Computed values

rhombohedral LaCuO3 by r2SCAN meta-GGA -> modulus of elasticity in shear 68 GPa, Young's modulus E 180 GPa
trigonal Ti3Au4N2 (space group P-3m1, #164) by r2SCAN meta-GGA -> modulus of elasticity in shear 57 GPa, Young's modulus E 153 GPa
hexagonal Re4OsC2 (space group P63/mmc, #194) by r2SCAN meta-GGA -> modulus of elasticity in shear 278 GPa, Young's modulus E 683 GPa
tetragonal ZnS (space group P42/mnm, #136) by r2SCAN meta-GGA -> modulus of elasticity in shear 22 GPa, Young's modulus E 61 GPa [observed: ZnS (zincblende, F-43m): Young's modulus = 75 GPa; ZnS (β, F-43m): shear modulus = 31.2 GPa]
CuNb3F18 (space group R-3) by r2SCAN+rVV10 -> modulus of elasticity in shear 16 GPa, Young's modulus E 38 GPa
CuRhVO6 (space group P-421m) by r2SCAN meta-GGA -> modulus of elasticity in shear 76 GPa, Young's modulus E 204 GPa
tetragonal TlCa2Mo2ReO12 (space group I41/a, #88) by r2SCAN meta-GGA -> modulus of elasticity in shear 25 GPa, Young's modulus E 65 GPa
Ba4Ge3O10 (space group C2) by r2SCAN meta-GGA -> modulus of elasticity in shear 25 GPa, Young's modulus E 66 GPa
hexagonal Sc4As3Se (space group P-6m2, #187) by r2SCAN meta-GGA -> modulus of elasticity in shear 60 GPa, Young's modulus E 148 GPa
tetragonal Ru2MnSn (space group I4/mmm, #139) by r2SCAN meta-GGA -> modulus of elasticity in shear 110 GPa, Young's modulus E 278 GPa
tetragonal LiCuGaAlS4 (space group I-4, #82) by r2SCAN+rVV10 -> modulus of elasticity in shear 31 GPa, Young's modulus E 81 GPa
orthorhombic Ta2NbCo3Si3 (space group Imm2, #44) by r2SCAN meta-GGA -> modulus of elasticity in shear 123 GPa, Young's modulus E 310 GPa
rhombohedral Ti2BN (space group R-3m, #166) by r2SCAN meta-GGA -> modulus of elasticity in shear 162 GPa, Young's modulus E 393 GPa
tetragonal Ba2CuTa3O10 (space group P4/mmm, #123) by r2SCAN meta-GGA -> modulus of elasticity in shear 30 GPa, Young's modulus E 84 GPa
orthorhombic TiTe5 (space group Cmcm, #63) by r2SCAN+D4 -> modulus of elasticity in shear 11 GPa, Young's modulus E 28 GPa
monoclinic TaSbO5 (space group Cc, #9) by r2SCAN+rVV10 -> modulus of elasticity in shear 87 GPa, Young's modulus E 219 GPa
monoclinic LiAgZn4Al2O8 (space group Pm, #6) by r2SCAN meta-GGA -> modulus of elasticity in shear 43 GPa, Young's modulus E 115 GPa
Ti2W2AlC3 (space group P-6m2) by r2SCAN meta-GGA -> modulus of elasticity in shear 144 GPa, Young's modulus E 365 GPa
hexagonal LaCu9Cd2 (space group P63/mmc, #194) by r2SCAN meta-GGA -> modulus of elasticity in shear 42 GPa, Young's modulus E 113 GPa
Ta2V2C3 (space group C2/m) by r2SCAN meta-GGA -> modulus of elasticity in shear 143 GPa, Young's modulus E 360 GPa
trigonal Pb8Tb18RuI18 (space group P-3m1, #164) by r2SCAN+rVV10 -> modulus of elasticity in shear 12 GPa, Young's modulus E 31 GPa
monoclinic HoY3Ti4O14 (space group C2/c, #15) by r2SCAN meta-GGA -> modulus of elasticity in shear 110 GPa, Young's modulus E 281 GPa
Na2HfTe3 (space group C2/m) by r2SCAN+rVV10 -> modulus of elasticity in shear 21 GPa, Young's modulus E 51 GPa
Mg3Rh2F12 (space group P-421m) by r2SCAN meta-GGA -> modulus of elasticity in shear 28 GPa, Young's modulus E 76 GPa